Simulation summary

## dissociation of adsorbed SiCl₂I into adsorbed SiClI and adsorbed Cl on the Si-terminated (021) surface of C49-TiSi₂ (indexed with a < c < b)
rev-vdW-DF2 results
remark: the surface itself rearranges; further bonds break past the saddle
Si–Cl distance in the transition state, breaking bond: 2.44 Å
rigid-slab imaginary frequency at the first-order saddle point, given as a positive number: 60 cm⁻¹
net adsorbate charge at the transition state from Bader analysis: -0.91 e